Simulation summary

Q: What does r2SCAN ΔSCF give for Hf_Al in alpha-Al2O3 (charge -1, atom: Al with 3 O at 1.81 Å, 2.7 Å from the defect) (remark: such values missed their lab check, which had only other elements)?
A: The core-level Al 2p binding-energy shift (relative to the perfect crystal) is -2.01 eV, the initial-state part of the Al 2p shift (relative to the perfect crystal) is -1.52 eV and the final-state (screening) part of the Al 2p shift (relative to the perfect crystal) is -0.49 eV.